DFT results

Calculations on the etch step H(g) → H (on the site's own Si), with the surface's Si-Si (the named bond) parted (the first reaction of H• near the Si-Si back bond of (*Si)2SiCl2; once the site has reacted with 1 Cl2) on Si(111) capped by a monolayer of Cl, one on each topmost Si (1.15 nm² surface cell) with HSE06-D3(BJ)//r2SCAN+rVV10 with a CCSD(T) cluster correction (remark: this method missed its lab check on barriers; an adsorbed atom starts beneath the surface; another bond may react more easily; includes the strain of a crowded layer; semilocal DFT tends to lower or remove radicals' barriers; the path was followed in a higher electronic state) yield an E(TS) − E(adsorbed state) of 0.21 eV, a transition-state energy relative to the separated reactants of 0.20 eV and a maximum energy climb along the reaction path, from any state to a later one of 0.21 eV.
With ωB97M-V//r2SCAN+rVV10, we obtain for the reaction [I]* + Hf(NMe2)4 → NMe2* + [I]Hf(NMe2)3 (Hf(NMe2)4 = tetrakis(dimethylamido)hafnium) at a full inhibitor layer of iodoethane (bound by EtI → C2H5* + I*; 1.7 per nm²) on a-HfO2 with a surface OH coverage of 6.7 per nm² (1.19 nm² supercell) (remark: not checked against measurements; crowded by its periodic images; from a constrained structure, not a true saddle; one patch of a glass that a learned potential made; the constraint may raise the top) a surface reaction barrier starting from the adsorbed state of 0.49 eV.
Calculations on the reaction O-H* + AlMe3 → O-AlMe2* + CH4 (AlMe3 = trimethylaluminium) on methylated amorphous SiO2 (a model of SiOCH), with 2.8 Si-CH3 and 1.4 OH per nm² (1.45 nm² cell) with optB88-vdW//r2SCAN+rVV10 (remark: r2SCAN+rVV10 missed its lab check on barriers; one patch of a glass that a learned potential made; the slab may have a lower form) yield a surface reaction barrier starting from the adsorbed state of 0.37 eV and a transition-state energy relative to the separated reactants of -0.66 eV.
With RPBE//r2SCAN+rVV10, we obtain for the etch step (*N)SiF3 + HF(g) + NH3(g) → *NH + NH3(g) + SiF4(g) (HF breaking the last Si-N back bond, with NH3 as the proton's relay; once the site has reacted with 2 HF; the site also has a dative bond) on β-Si3N4(0001) surface with 6.0 NH2 and 6.0 NH groups per nm² (1.50 nm² surface cell) (remark: r2SCAN+rVV10 missed its lab check on barriers; the reference surface relaxed to a lower form) an E(TS) − E(adsorbed state) of 0.87 eV, a transition-state energy relative to the separated reactants of 0.28 eV, a reverse activation energy from the adsorbed products of 1.36 eV and an effective activation energy Ea,eff (largest uphill climb from any state to a later one, desorption included) of 0.87 eV.
Calculations on the etch step (*C)3SiH + HF(g) + H2O(g) → (*C)3SiF + H2(g) + H2O(g) (HF replacing H, with H2O as the proton's relay) on (0001) face of 4H-SiC with one hydrogen atom bonded to every surface silicon atom (0.98 nm² surface cell) with HSE06-D3(BJ)//r2SCAN+rVV10 with a ωB97M-V cluster correction (remark: r2SCAN+rVV10 missed its lab check on barriers; on the hexagonally stacked one of this polytype's two terraces) yield an E_act (adsorbed reactants → TS) of 1.55 eV, a transition-state energy relative to the separated reactants of 0.95 eV and a reverse activation energy relative to the adsorbed products of 2.49 eV.
Calculations on the etch step (*Ge)(*GeH)(*Si)Si(OH) + H2O(g) + H2O(g) → (*GeH)(*Si)Si(OH)2 + *GeH + H2O(g) (H2O breaking the Si-Ge back bond, with a second H2O as the proton's relay) on Si0.5Ge0.5(100), with OH on each dimer's Si and H on its Ge, on alternate sides of the row (at the Si that starts bonded to O at 1.66, Si at 2.36, Ge at 2.39 and Ge at 2.47 Å, whose 2.39 Å bond breaks, 1.22 nm² cell) with rev-vdW-DF2//r2SCAN+rVV10 (remark: r2SCAN+rVV10 missed its lab check on barriers; a higher saddle may lie on the way; a lower path may exist; one random arrangement of the alloy) yield an E_act (adsorbed reactants → TS) of 1.67 eV, a transition-state energy relative to the separated reactants of 0.38 eV and a reverse activation energy relative to the adsorbed products of 1.23 eV.
Calculations on the reaction SiH2Cl2(g) → SiH2Cl* + Cl* (dissociative adsorption) at the two atoms of one dimer (bare Ge and bare Ge) on otherwise chlorine-covered germanium (001)-(2×1) surface (2.56 nm² surface cell) with rev-vdW-DF2//r2SCAN+rVV10 (remark: r2SCAN+rVV10 missed its lab check on barriers) yield a barrier height referenced to the adsorbed state of 0.73 eV, a transition-state energy relative to the separated reactants of 0.06 eV, a reverse activation energy of 1.12 eV and an overall barrier height, largest energy difference between any state and a later, higher one of 0.73 eV.
Calculations on the ligand transfer F* + TiCl4 → Cl* + TiFCl3, which hands Cl to a top Sn atom (originally bonded to 6 F) on SnF4(001) (1.65 nm² cell) with RPBE//r2SCAN+rVV10 (remark: r2SCAN+rVV10 missed its lab check on barriers) yield an E(TS) − E(adsorbed state) of 0.41 eV, a transition-state energy relative to the separated reactants of 1.01 eV, a reverse activation energy from the adsorbed products of 0.99 eV and an effective activation energy Ea,eff (largest uphill climb from any state to a later one, desorption included) of 1.01 eV.
With optB88-vdW//r2SCAN+rVV10, we obtain for the reaction Hf(NMe2)4 → Hf(NMe2)3* + NMe2* (Hf(NMe2)4 = tetrakis(dimethylamido)hafnium) on clean (100) surface of TiN (1.16 nm² supercell) (remark: r2SCAN+rVV10 missed its lab check on barriers; crowded by its periodic images) a surface reaction barrier starting from the adsorbed state of 1.24 eV and a transition-state energy relative to the separated reactants of -1.57 eV.
Calculations on the reaction N-AlMe(OiPr)* + H → N-Al(OiPr)* + CH4 (ligand's removal by a hydrogen atom; following N-H* + AlMe2(OiPr) → N-AlMe(OiPr)* + CH4; the grafted Al is bonded to one N and one NH2 of the surface) on AlN(10-10) with NH2 on every surface Al and H on every surface N, one per atom (0.93 nm² surface cell) with RPBE//r2SCAN+rVV10 (remark: not checked against measurements) yield a barrier height referenced to the adsorbed state of 0.84 eV, a transition-state energy relative to the separated reactants of 0.80 eV and a reverse activation energy from the adsorbed products of 2.44 eV.